## Li2Mg2NiIrSn2 [P-4m2]
DFT (r2SCAN) results
width of hyperbolic range: 0.00 eV
mean interband ε2 from 800 to 2500 nm: 16

## MnPt6Cu [Fm-3m]
DFT (r2SCAN) results
nearest neighbours (Mn–Pt): 2.75 Å
nearest neighbours (Pt–Cu): 2.75 Å